Relaxed structures from a DFT study of interstitial C near the interface of amorphous Al2O3 on amorphous InGaZn4O7

They can include metastable forms and reference structures, such as a clean host or a free molecule. Learned potentials proposed many of the starting structures, and made any amorphous part.

A periodic cell (Al52CGa11In11O155Zn44, charge +3, net moment 1 μB), relaxed in r2SCAN:
274
Lattice="11 0 0 0 11 0 0 0 25.5228" pbc="T T T"
Zn 0.514 1.367 0.095
O 5.604 3.988 0.118
O 8.44 7.646 0.218
Al 10.664 4.621 0.31
Zn 5.085 8.565 0.279
Zn 2.237 6.991 0.4
Ga 6.615 0.527 0.456
In 7.328 5.677 0.46
O 6.977 9.749 0.488
O 3.277 8.917 0.714
Zn 8.577 2.388 1.353
O 3.06 5.593 1.421
O 6.008 7.155 1.438
O 3.94 1.919 1.641
O 10.385 1.621 1.771
O 7.753 4.157 2.025
In 7.673 8.524 2.01
O 6.829 1.395 2.074
O 10.877 4.579 2.075
O 1.286 7.599 2.145
In 5.691 3.198 2.229
Zn 4.475 6.447 2.444
Zn 1.408 5.657 2.603
Zn 2.693 9.03 2.557
O 9.565 9.47 2.726
Zn 10.884 0.08 2.785
Ga 3.008 1.22 3.082
Zn 0.166 2.942 3.07
O 1.866 10.729 3.114
Zn 0.019 8.347 3.236
O 4.829 4.742 3.431
O 8.197 6.902 3.458
O 6.925 9.732 3.535
O 1.953 2.603 3.74
O 3.912 7.931 3.673
Zn 6.48 0.895 3.992
In 8.392 4.297 4.057
O 4.488 1.393 4.196
O 6.867 2.865 4.36
C 8.962 7.121 4.444
Ga 8.649 10.073 4.369
O 1.895 5.522 4.542
Zn 5.489 8.801 4.497
O 10.273 0.096 4.717
O 10.113 3.314 4.811
In 3.257 3.842 4.773
O 9.773 6.212 4.828
Zn 5.672 5.655 4.934
O 0.82 8.342 4.984
Zn 2.594 7.382 5.073
O 8.954 8.244 5.124
Zn 0.926 10.297 5.385
O 7.782 0.27 5.484
O 6.096 7.353 5.7
In 0.36 4.712 5.79
Zn 4.203 0.496 5.851
O 7.463 5.102 5.886
Zn 9.423 1.488 5.996
O 5.13 9.845 6.052
O 4.66 4.437 6.154
O 2.378 0.166 6.289
In 6.467 3.175 6.42
O 1.897 3.562 6.693
In 10.559 7.892 6.714
O 3.17 7.801 6.894
Ga 7.246 6.648 6.967
Zn 6.665 10.742 6.988
O 5.458 1.395 7.133
Zn 1.569 1.65 7.11
O 8.207 2.343 7.304
O 0.429 6.099 7.398
Zn 5.053 8.422 7.412
O 0.511 9.556 7.411
O 10.731 1.504 7.585
Zn 2.501 9.572 7.594
O 8.77 7.334 7.755
Zn 4.672 5.048 8
Zn 2.231 6.727 8.187
O 5.823 6.673 8.33
O 6.099 3.854 8.496
O 6.637 9.488 8.472
Zn 4.256 1.122 8.643
Zn 9.73 2.861 8.585
Ga 2.023 3.819 8.58
Zn 10.992 10.913 8.7
O 2.606 2.1 8.925
Zn 7.036 2.142 8.882
O 3.829 10.206 8.862
Zn 10.215 5.697 9.041
O 3.12 5.184 9.12
O 0.429 4.009 9.433
O 8.809 4.438 9.373
Zn 7.046 5.192 9.55
In 8.282 8.573 9.486
O 2.18 7.82 9.719
O 9.541 10.185 9.749
O 5.712 1.273 10.03
O 8.611 1.999 10.157
Zn 5.672 10.219 10.168
O 10.352 7.162 10.277
Zn 5.535 7.253 10.348
O 1.176 10.979 10.265
O 7.477 6.929 10.523
In 2.825 9.585 10.703
Ga 8.588 0.344 10.923
In 2.171 1.685 11.032
Ga 1.024 7.283 11.033
Ga 8.529 3.587 11.222
O 4.737 8.769 11.184
O 7.314 10.08 11.244
O 6.675 3.937 11.302
Zn 3.445 5.104 11.283
Ga 5.438 2.497 11.385
Zn 0.461 4.382 11.413
O 3.737 3.192 11.462
Zn 10.829 10.024 11.486
O 3.548 0.279 11.768
Zn 8.992 6.883 11.838
O 9.657 4.911 11.876
O 4.969 6.113 11.891
O 1.708 5.803 12
O 1.221 8.806 12.046
O 0.717 2.634 12.161
O 9.749 0.379 12.32
O 9.446 8.616 12.642
Zn 6.482 5.317 12.803
O 8.457 2.605 12.901
Zn 4.766 7.812 12.976
O 5.692 1.596 13.069
Zn 7.808 9.534 13.073
Ga 10.203 1.978 13.215
Al 4.173 0.514 13.38
O 8.028 6.212 13.621
Zn 0.034 8.566 13.72
O 3.035 7.519 13.841
Zn 9.694 5.258 13.852
Al 2.015 6.075 14.034
Ga 7.104 2.398 14.127
Zn 4.319 3.276 14.062
O 6.368 8.303 14.073
O 3.238 1.665 14.207
Zn 1.604 2.666 14.167
O 2.714 4.421 14.183
O 0.226 6.641 14.204
O 6.184 4.057 14.302
O 4.259 9.963 14.285
O 0.292 1.202 14.41
O 10.499 3.655 14.395
O 7.221 10.643 14.562
O 1.268 9.6 14.833
Al 2.891 8.905 14.916
Al 7.588 7.305 14.98
Al 5.807 9.756 15.23
Al 0.391 10.965 15.568
O 7.817 1.878 15.742
O 9.091 7.787 15.815
Al 8.148 0.17 15.949
O 9.722 10.389 15.911
Al 5.895 4.765 16.049
O 4.346 5.68 15.96
O 1.825 6.007 15.958
Al 0.178 6.701 16.045
O 4.59 3.234 16.121
Al 10.753 3.734 16.116
Al 2.96 4.43 16.128
O 1.497 3.239 16.237
O 6.824 6.357 16.215
O 5.336 0.146 16.507
O 10.102 5.385 16.546
O 3.223 8.402 16.558
O 6.447 8.9 16.654
O 7.397 4.134 16.953
O 0.346 8.185 17.048
Al 9.74 8.948 16.954
O 0.879 0.518 17.083
Al 4.834 1.77 17.074
O 9.847 2.82 17.241
Al 3.522 6.494 17.368
Al 1.601 1.986 17.528
Al 7.95 2.505 17.52
Al 8.54 5.358 17.51
O 7.749 0.045 17.695
Al 6.433 7.459 17.771
Al 1.945 8.649 17.793
O 3.278 1.527 17.892
O 3.07 4.729 17.898
Al 6.1 10.249 17.935
O 6.155 2.324 18.171
O 5.036 6.543 18.385
O 7.796 6.606 18.54
O 2.435 7.196 18.591
O 9.466 9.43 18.642
O 2.239 10.03 18.802
O 1.082 2.945 18.913
O 5.969 8.823 19.022
O 8.754 1.913 19.113
Al 10.18 3.066 19.094
O 9.177 4.578 19.061
Al 8.947 0.149 19.22
Al 3.335 0.346 19.206
O 5.092 0.131 19.269
Al 2.498 4.192 19.45
Al 5.74 3.097 19.684
O 6.453 4.69 20.026
O 1.126 5.309 20.034
Al 5.184 5.926 20.029
Al 10.003 8.504 20.029
O 3.934 3.105 20.051
Al 8.188 5.622 20.116
O 0.728 8.419 20.105
O 10.671 0.261 20.223
Al 2.013 6.973 20.293
O 9.351 6.991 20.448
Al 1.188 10.155 20.359
Al 5.018 8.659 20.511
O 7.751 10.787 20.53
O 3.562 5.584 20.597
O 2.446 0.448 20.741
Al 6.099 0.341 20.789
O 10.505 3.037 20.941
O 3.298 8.352 20.942
O 5.891 2.055 21.111
O 5.848 7.172 21.121
Al 0.556 4.375 21.382
Al 10.739 1.427 21.64
O 9.535 9.188 21.63
O 5.294 9.996 21.616
Al 4.227 2.612 21.779
O 2.169 3.767 22.005
O 8.377 5.536 21.989
O 1.816 6.667 22.108
Al 9.035 7.274 22.164
Al 8.378 10.466 22.201
O 0.96 10.08 22.296
Al 2.344 0.325 22.529
O 9.245 1.086 22.514
Al 3.273 5.34 22.452
O 3.949 1.15 22.743
O 4.679 4.061 22.746
Al 2.965 8.079 22.712
O 1.06 1.614 22.921
O 10.796 4.843 22.934
O 6.836 0.304 23
Al 5.95 7.223 22.974
O 7.632 7.913 22.968
O 4.197 6.83 23.102
O 7.561 3.36 23.331
Al 8.979 4.554 23.28
O 10.423 7.51 23.307
Al 10.608 9.359 23.266
Al 5.05 10.592 23.334
Al 7.904 1.644 23.516
O 3.243 9.859 23.452
Al 0.857 6.353 23.633
Al 1.641 3.278 23.732
Al 6.029 4.183 23.858
O 8.944 9.905 23.884
O 5.745 8.849 24.026
O 2.274 5.101 24.055
O 6.483 5.858 24.05
O 1.964 7.86 24.228
Al 7.636 8.877 24.487
O 3.027 2.76 24.723
O 5.021 0.429 25.048
O 0.284 9.553 25.001
Al 2.115 9.583 24.962
O 0.373 3.2 25.054
O 9.049 4.756 25.07
O 7.999 1.507 25.252
O 0.339 6.197 25.418
O 2.132 0.33 25.5
Al 3.581 1.349 25.52
Zn 3.572 4.419 25.505
Zn 10.36 7.888 25.497

A periodic cell (Al52CGa11In11O155Zn44, charge +4), relaxed in HSE06:
274
Lattice="11 0 0 0 11 0 0 0 25.5228" pbc="T T T"
Zn 0.515 1.374 0.04
O 5.623 4.013 0.12
O 8.432 7.657 0.213
Al 10.682 4.635 0.284
Zn 5.09 8.576 0.263
Ga 6.626 0.534 0.429
Zn 2.229 7.015 0.379
In 7.341 5.695 0.45
O 6.975 9.757 0.481
O 3.277 8.919 0.691
Zn 8.587 2.408 1.322
O 3.067 5.623 1.4
O 6.022 7.153 1.44
O 3.946 1.922 1.634
O 10.399 1.653 1.765
O 6.834 1.416 2.047
O 10.915 4.586 2.043
In 7.672 8.534 1.992
O 7.76 4.168 2.059
O 1.274 7.621 2.138
In 5.698 3.2 2.175
Zn 4.475 6.459 2.432
Zn 2.685 9.042 2.524
Zn 1.415 5.689 2.566
O 9.564 9.501 2.702
Zn 10.867 0.098 2.76
Zn 0.205 2.967 3.042
Ga 3.022 1.2 3.066
O 1.846 10.738 3.09
Zn 0.007 8.37 3.22
O 4.803 4.697 3.39
O 8.311 6.908 3.374
O 6.924 9.722 3.519
O 1.993 2.6 3.74
O 3.891 7.945 3.658
Zn 6.466 0.871 3.952
In 8.37 4.265 4.092
O 4.496 1.21 4.168
Ga 8.639 10.065 4.34
O 6.854 2.843 4.378
C 8.978 7.116 4.416
O 1.882 5.53 4.528
Zn 5.485 8.78 4.521
O 10.251 0.106 4.701
O 10.137 3.375 4.777
In 3.228 3.878 4.754
Zn 5.694 5.559 4.884
O 9.714 6.192 4.891
O 0.786 8.335 4.98
Zn 2.587 7.418 5.062
O 8.975 8.247 5.066
Zn 0.885 10.29 5.372
O 7.773 0.235 5.476
O 6.186 7.267 5.488
In 0.356 4.738 5.764
Zn 4.178 0.4 5.853
O 7.452 5.047 5.914
Zn 9.381 1.399 6.051
O 4.638 4.399 6.124
O 5.158 9.779 6.106
O 2.335 0.146 6.291
In 6.442 3.136 6.432
O 1.845 3.567 6.685
In 10.506 7.87 6.693
Ga 7.185 6.682 6.895
O 3.118 7.804 6.892
Zn 6.658 10.758 6.997
O 5.406 1.379 7.116
Zn 1.548 1.649 7.104
O 8.165 2.287 7.326
O 0.376 6.086 7.371
O 0.415 9.541 7.392
O 10.711 1.483 7.593
Zn 4.94 8.589 7.64
Zn 2.381 9.54 7.592
O 8.693 7.401 7.688
Zn 4.686 5.098 7.957
Zn 2.202 6.711 8.177
O 5.792 6.756 8.258
O 6.103 3.898 8.473
Zn 4.239 1.057 8.644
Zn 9.704 2.817 8.609
Ga 2.036 3.796 8.578
O 6.639 9.585 8.557
Zn 10.966 10.891 8.717
O 3.807 10.114 8.797
O 2.596 2.07 8.903
Zn 7.009 2.182 8.926
O 3.118 5.179 9.054
Zn 10.253 5.645 9.085
O 0.451 3.994 9.442
O 8.823 4.408 9.378
In 8.267 8.582 9.445
Zn 7.08 5.193 9.533
O 2.151 7.823 9.699
O 9.526 10.164 9.774
O 5.676 1.287 10.033
O 8.588 1.988 10.181
O 1.199 10.959 10.244
O 10.363 7.137 10.273
Zn 5.706 10.268 10.296
Zn 5.557 7.253 10.378
O 7.489 6.936 10.473
In 2.826 9.563 10.69
Ga 8.608 0.34 10.959
In 2.171 1.665 11.034
Ga 1.03 7.273 11.035
O 4.736 8.772 11.177
Ga 8.522 3.57 11.254
O 6.674 3.927 11.304
Zn 3.45 5.096 11.341
O 7.332 10.112 11.325
Ga 5.418 2.501 11.402
O 3.719 3.185 11.408
Zn 0.463 4.365 11.443
Zn 10.837 9.996 11.487
O 3.565 0.262 11.743
Zn 8.992 6.889 11.832
O 9.65 4.899 11.883
O 4.984 6.117 11.902
O 1.71 5.796 11.988
O 1.242 8.794 12.038
O 0.73 2.613 12.161
O 9.806 0.389 12.31
O 9.478 8.612 12.644
Zn 6.485 5.298 12.832
O 8.464 2.581 12.919
Zn 4.769 7.823 12.999
O 5.687 1.598 13.071
Zn 7.849 9.528 13.124
Ga 10.219 1.975 13.232
Al 4.174 0.505 13.367
O 8.029 6.223 13.62
Zn 0.064 8.554 13.736
Zn 9.703 5.273 13.868
O 3.04 7.526 13.862
Ga 7.109 2.379 14.147
Zn 4.322 3.255 14.128
Al 2.036 6.079 14.089
O 6.379 8.314 14.081
O 3.227 1.663 14.155
Zn 1.602 2.669 14.192
O 2.724 4.425 14.197
O 0.248 6.637 14.228
O 6.188 4.038 14.322
O 4.266 9.967 14.291
O 10.513 3.663 14.399
O 0.282 1.215 14.45
O 7.232 10.654 14.585
O 1.276 9.616 14.843
Al 2.893 8.915 14.937
Al 7.584 7.305 14.996
Al 5.817 9.766 15.243
Al 0.392 10.97 15.594
O 7.82 1.876 15.764
O 9.086 7.789 15.822
O 9.724 10.389 15.929
Al 8.15 0.17 15.98
O 4.344 5.664 15.975
O 1.836 6.005 15.985
O 4.593 3.22 16.148
Al 10.761 3.735 16.122
Al 5.9 4.763 16.069
Al 0.19 6.696 16.068
Al 2.965 4.424 16.157
O 6.803 6.36 16.212
O 1.504 3.241 16.251
O 5.345 0.148 16.521
O 10.108 5.385 16.55
O 3.22 8.402 16.571
O 6.451 8.899 16.659
O 7.405 4.141 16.961
Al 9.739 8.944 16.962
O 0.885 0.529 17.1
Al 4.848 1.762 17.113
O 0.347 8.184 17.053
O 9.849 2.842 17.253
Al 3.524 6.488 17.381
Al 1.607 1.992 17.548
Al 7.96 2.516 17.534
Al 8.561 5.344 17.53
O 7.75 0.036 17.715
Al 6.436 7.455 17.773
Al 1.944 8.645 17.805
O 3.282 1.526 17.908
O 3.077 4.728 17.917
Al 6.107 10.241 17.942
O 6.169 2.336 18.192
O 5.038 6.545 18.39
O 7.801 6.597 18.534
O 2.434 7.192 18.597
O 9.475 9.432 18.646
O 2.24 10.026 18.808
O 1.086 2.954 18.924
O 5.971 8.819 19.024
O 8.771 1.909 19.109
Al 10.188 3.067 19.104
O 9.181 4.578 19.081
Al 8.953 0.148 19.226
Al 3.337 0.337 19.209
O 5.096 0.132 19.265
Al 2.505 4.197 19.468
Al 5.745 3.109 19.7
O 6.455 4.701 20.038
O 1.133 5.311 20.044
Al 5.186 5.934 20.034
Al 10.009 8.511 20.032
O 3.944 3.116 20.064
Al 8.186 5.631 20.12
O 0.732 8.422 20.108
O 10.674 0.261 20.226
Al 2.02 6.973 20.296
O 9.337 7.008 20.446
Al 1.189 10.158 20.359
Al 5.024 8.664 20.512
O 7.756 10.795 20.536
O 3.567 5.588 20.604
O 2.448 0.45 20.738
Al 6.103 0.347 20.78
O 10.514 3.035 20.949
O 3.308 8.353 20.94
O 5.894 2.057 21.118
O 5.848 7.179 21.124
Al 0.559 4.375 21.384
Al 10.748 1.423 21.64
O 9.539 9.196 21.631
O 5.297 10.008 21.611
Al 4.234 2.618 21.785
O 2.174 3.773 22.006
O 8.385 5.547 21.992
O 1.825 6.67 22.104
Al 9.033 7.285 22.16
Al 8.382 10.473 22.201
O 0.962 10.095 22.29
Al 3.275 5.347 22.448
Al 2.349 0.332 22.52
O 9.253 1.087 22.517
O 3.947 1.159 22.747
Al 2.975 8.082 22.703
O 4.681 4.063 22.761
O 1.067 1.617 22.925
O 10.798 4.854 22.933
O 6.843 0.308 23.004
Al 5.953 7.23 22.968
O 7.632 7.919 22.964
O 4.202 6.833 23.106
Al 10.612 9.369 23.248
O 7.573 3.372 23.333
Al 8.986 4.568 23.279
O 10.425 7.519 23.297
Al 5.051 10.605 23.323
O 3.248 9.868 23.441
Al 7.909 1.653 23.499
Al 0.86 6.361 23.617
Al 1.649 3.287 23.723
Al 6.043 4.197 23.851
O 8.947 9.906 23.881
O 2.275 5.111 24.049
O 5.749 8.857 24.017
O 6.49 5.869 24.054
O 1.961 7.875 24.206
Al 7.632 8.887 24.473
O 3.02 2.771 24.735
Al 2.116 9.595 24.937
O 5.026 0.441 25.042
O 0.37 3.21 25.031
O 0.287 9.568 24.982
O 9.05 4.761 25.078
O 8.005 1.519 25.236
O 0.341 6.213 25.401
Zn 10.346 7.898 25.446
O 2.136 0.334 25.5
Al 3.582 1.353 25.507
Zn 3.575 4.44 25.483

A periodic cell (Al52CGa11In11O155Zn44, charge +3, net moment 1 μB), relaxed in HSE06:
274
Lattice="11 0 0 0 11 0 0 0 25.5228" pbc="T T T"
Zn 0.531 1.353 0.087
O 5.618 3.987 0.122
O 8.444 7.634 0.204
Al 10.682 4.609 0.288
Zn 5.098 8.558 0.286
Zn 2.233 7.003 0.399
Ga 6.63 0.491 0.454
In 7.35 5.666 0.451
O 6.975 9.713 0.514
O 3.279 8.901 0.708
Zn 8.61 2.333 1.337
O 3.069 5.599 1.405
O 6.023 7.118 1.426
O 3.973 1.913 1.626
O 10.422 1.589 1.791
O 7.78 4.1 1.992
O 10.92 4.536 2.045
In 7.699 8.465 2.021
O 6.852 1.37 2.067
O 1.262 7.612 2.142
In 5.73 3.177 2.212
Zn 4.486 6.43 2.432
Zn 2.647 9.019 2.544
Zn 1.414 5.661 2.566
O 9.556 9.485 2.745
Zn 10.871 0.022 2.811
Ga 3.058 1.196 3.067
Zn 0.225 2.914 3.062
O 1.881 10.741 3.108
O 8.332 6.773 3.282
Zn 10.905 8.16 3.266
O 4.849 4.712 3.417
O 6.948 9.624 3.566
O 2.035 2.602 3.728
O 3.902 7.919 3.657
Zn 6.54 0.878 3.986
In 8.461 4.3 3.987
O 4.554 1.255 4.146
C 9.282 7.056 4.141
O 6.924 2.865 4.355
Ga 8.664 9.964 4.41
O 1.917 5.519 4.51
Zn 5.445 8.813 4.508
O 9.86 6.004 4.7
O 10.27 0.032 4.76
O 10.158 3.28 4.779
In 3.253 3.877 4.765
Zn 5.685 5.61 4.951
O 0.825 8.344 4.989
Zn 2.592 7.39 5.065
O 8.922 8.031 5.134
Zn 0.958 10.288 5.385
O 7.781 0.196 5.481
In 0.355 4.738 5.728
O 7.532 5.154 5.729
O 6.072 7.338 5.714
Zn 4.217 0.479 5.842
Zn 9.415 1.431 6.018
O 4.654 4.415 6.139
O 5.085 9.792 6.106
O 2.389 0.193 6.276
In 6.498 3.186 6.394
Ga 7.708 6.895 6.354
O 1.84 3.572 6.665
In 10.653 7.916 6.742
O 3.152 7.788 6.88
Zn 6.612 10.764 6.99
O 5.437 1.427 7.104
Zn 1.546 1.649 7.108
O 8.204 2.34 7.286
O 0.42 6.079 7.366
Zn 5.139 8.284 7.417
O 0.587 9.56 7.435
O 10.718 1.483 7.597
Zn 2.606 9.589 7.58
O 8.81 7.411 7.71
Zn 4.663 5.075 8.007
Zn 2.275 6.745 8.224
O 6.159 3.936 8.391
O 5.588 6.719 8.541
O 6.622 9.534 8.471
Zn 4.252 1.177 8.649
Zn 9.71 2.854 8.599
Ga 1.966 3.818 8.557
Zn 0.002 10.891 8.718
O 2.566 2.112 8.906
Zn 7.017 2.258 8.913
O 3.803 10.284 8.928
O 3.067 5.151 9.092
Zn 10.241 5.686 9.066
O 8.772 4.481 9.347
Zn 7.104 5.434 9.271
O 0.383 3.989 9.429
In 8.213 8.627 9.459
O 9.508 10.195 9.736
O 2.209 7.83 9.756
O 5.695 1.332 10.026
O 8.59 2.045 10.157
Zn 5.634 10.248 10.178
O 10.393 7.149 10.279
O 1.156 10.989 10.293
Zn 5.44 7.263 10.412
O 7.473 7.013 10.505
In 2.807 9.612 10.737
Ga 8.576 0.382 10.908
In 2.149 1.694 11.027
Ga 1.046 7.289 11.055
Ga 8.451 3.652 11.197
O 7.289 10.149 11.245
O 6.617 3.941 11.316
Zn 3.439 5.096 11.34
O 4.71 8.825 11.252
Ga 5.408 2.506 11.418
O 3.701 3.186 11.445
Zn 0.427 4.388 11.433
Zn 10.789 10.014 11.491
O 3.508 0.312 11.806
Zn 8.979 6.918 11.81
O 9.62 4.929 11.864
O 1.691 5.797 12.014
O 4.929 6.136 11.967
O 1.204 8.818 12.056
O 0.713 2.643 12.168
O 9.741 0.416 12.292
O 9.437 8.644 12.642
Zn 6.464 5.315 12.81
O 8.44 2.638 12.901
Zn 4.735 7.845 13.022
O 5.658 1.618 13.104
Zn 7.782 9.556 13.063
Ga 10.182 2.001 13.203
Al 4.142 0.53 13.412
O 8.009 6.235 13.621
Zn 0.028 8.569 13.734
Zn 9.671 5.277 13.846
O 2.999 7.54 13.878
Ga 7.101 2.416 14.137
Zn 4.31 3.271 14.125
Al 2.005 6.085 14.073
O 6.361 8.327 14.091
Zn 1.583 2.672 14.182
O 2.708 4.433 14.208
O 0.217 6.651 14.228
O 3.216 1.673 14.254
O 6.173 4.064 14.331
O 4.239 9.978 14.319
O 0.241 1.228 14.428
O 10.495 3.685 14.4
O 7.213 10.655 14.578
Al 2.863 8.926 14.949
O 1.246 9.626 14.855
Al 7.571 7.315 14.989
Al 5.801 9.769 15.242
Al 0.367 10.992 15.582
O 7.803 1.885 15.759
O 9.068 7.801 15.829
O 9.707 10.403 15.935
Al 8.129 0.177 15.968
O 4.329 5.685 15.981
O 1.809 6.011 15.984
Al 10.745 3.751 16.119
Al 5.883 4.775 16.067
Al 0.165 6.706 16.062
O 4.587 3.245 16.163
Al 2.945 4.442 16.15
O 6.801 6.369 16.221
O 1.484 3.255 16.254
O 5.336 0.158 16.527
O 10.089 5.397 16.561
O 3.196 8.406 16.583
O 6.421 8.905 16.668
O 7.386 4.146 16.97
Al 9.726 8.957 16.961
O 0.87 0.544 17.089
Al 4.835 1.774 17.103
O 0.326 8.186 17.063
O 9.836 2.852 17.251
Al 3.509 6.5 17.384
Al 1.598 2.002 17.539
Al 7.948 2.521 17.528
Al 8.54 5.352 17.53
O 7.739 0.035 17.712
Al 6.425 7.459 17.776
Al 1.921 8.643 17.813
O 3.272 1.53 17.908
O 3.062 4.737 17.917
Al 6.093 10.246 17.944
O 6.159 2.329 18.195
O 5.024 6.556 18.4
O 7.783 6.597 18.547
O 2.42 7.194 18.607
O 9.464 9.433 18.652
O 2.219 10.031 18.809
O 1.078 2.952 18.927
O 5.972 8.823 19.035
O 8.763 1.907 19.105
Al 10.178 3.069 19.1
O 9.169 4.578 19.082
Al 8.939 0.146 19.223
Al 3.324 0.338 19.208
O 5.081 0.125 19.276
Al 2.498 4.194 19.464
Al 5.735 3.1 19.701
O 6.444 4.693 20.041
Al 5.18 5.929 20.036
Al 10 8.509 20.037
O 3.934 3.109 20.065
O 1.129 5.304 20.054
Al 8.178 5.628 20.123
O 0.724 8.417 20.117
O 10.667 0.254 20.233
Al 2.014 6.967 20.305
Al 1.181 10.154 20.367
O 9.329 7.005 20.45
Al 5.022 8.655 20.517
O 7.75 10.792 20.541
O 3.563 5.58 20.609
O 2.445 0.441 20.745
Al 6.095 0.338 20.789
O 10.505 3.026 20.949
O 3.304 8.344 20.947
O 5.881 2.049 21.12
O 5.846 7.17 21.129
Al 0.561 4.357 21.388
Al 10.742 1.415 21.643
O 9.536 9.188 21.64
O 5.296 9.993 21.619
Al 4.22 2.608 21.788
O 2.177 3.755 22.009
O 8.389 5.532 21.992
O 1.825 6.66 22.113
Al 9.035 7.272 22.167
Al 8.377 10.462 22.207
O 0.959 10.083 22.297
Al 2.346 0.318 22.527
O 9.251 1.076 22.525
Al 3.275 5.333 22.454
Al 2.975 8.068 22.712
O 3.945 1.145 22.754
O 4.68 4.049 22.763
O 1.065 1.607 22.919
O 10.803 4.835 22.936
O 6.839 0.298 23.001
Al 5.954 7.216 22.977
O 7.633 7.903 22.971
O 4.203 6.819 23.11
O 7.573 3.354 23.343
Al 8.988 4.551 23.278
O 10.43 7.505 23.301
Al 10.61 9.356 23.259
Al 5.054 10.584 23.333
O 3.248 9.851 23.447
Al 7.906 1.635 23.513
Al 0.864 6.345 23.628
Al 1.645 3.268 23.728
Al 6.039 4.178 23.86
O 8.941 9.893 23.889
O 5.752 8.842 24.028
O 2.276 5.091 24.052
O 6.491 5.849 24.053
O 1.966 7.855 24.219
Al 7.638 8.861 24.492
O 3.019 2.752 24.736
O 5.037 0.416 25.048
O 0.369 3.18 25.038
O 0.293 9.551 24.987
Al 2.123 9.576 24.95
O 9.062 4.755 25.065
O 8.002 1.477 25.245
O 0.346 6.189 25.411
O 2.15 0.318 25.502
Al 3.596 1.338 25.507
Zn 3.582 4.415 25.494
Zn 10.359 7.88 25.466
